DFT results

According to rev-vdW-DF2, the band of the O-H stretch of weakly hydrogen-bonded OH bonded to Si (mixed with the O-H stretch of weakly hydrogen-bonded OH bonded to La and Si; one mode per cell) at the reacting site after the step La-O-H* + Hf(NMe2)4 → La-O-Hf(NMe2)3* + HNMe2 (earlier: LaCp3 binds at O-H and loses Cp as CpH, then H2O replaces the grafted group's Cp with OH, releasing CpH (twice)) on SiO₂(101) (α-cristobalite, 4.9 single silanols/nm²) (computational cell 1.6 nm² in area) (remark: not checked against measurements; other bonds also changed, which the equation doesn't show; the product may have lower forms) has an infrared intensity (per cell, field normal to the surface) of 8.2 km/mol.